First-principles data

crystal & system & theory & remark & vacuum-level shift upon adsorption (vs. the adsorbate-free surface) [eV] \\
\hline
dried non-crystalline SiO2 with strained, surface-exposed Si and free OH at an areal density of 1.4 nm⁻² & intact adsorbed SiMe3(NHSiMe3), coverage 0.69 per nm² & r2SCAN on r2SCAN+rVV10 geometries & one small patch, and a learned potential made the glass; the surface is metastable, as it has a lower form & -1.15 \\